Mn2NiBe3 (P63/mmc) was studied in GGA-PBE, where its volume equals 9.6 Å^3/atom.
Within r²SCAN, LiNiPd2 (P4mm, #99) is found to have a formation energy from the elements of -0.17 eV per atom.
Within r²SCAN+U, Sr3MnO5 (P4/mmm, #123) is found to have a volume of 13.9 Å^3/atom.
Within GGA-PBE, SrNiGe (Pnma, #62) is found to have a ρ_calc of 5.28 g/cc, an E_hull (compound itself excluded from the hull) of -31 meV/atom, a cohesive energy (E_coh) of 3.88 eV per atom and a density of states at the Fermi level of 0.58 per eV per atom.
Within optB86b-vdW, LaSnBr5 (Amm2) is found to have a ρ_calc of 4.78 g/cc and an E_hull (compound itself excluded from the hull) of 77 meV/atom.
Heusler LaAu2In (Fm-3m, #225) was studied in r²SCAN, where its bulk modulus K equals 83 GPa.
Within r²SCAN+U, Ca2MnWO6 (R3, #146) is found to have a ρ_calc of 5.58 g/cc and an E_hull (compound itself excluded from the hull) of 25 meV/atom.
Cr2VO7 (P1, #1) (element: Li) was studied in r²SCAN+U, where its mean binding energy of lithium in the interstices equals 3.84 eV per atom, its average Li intercalation voltage equals 3.84 V, its volume increase of the Li-filled structure relative to the unfilled host equals -2.4 %, its moles of Li atoms taken up per mole of host formula units equals 1 and its decomposition energy after filling with lithium (negative if stable) equals 45 meV/atom.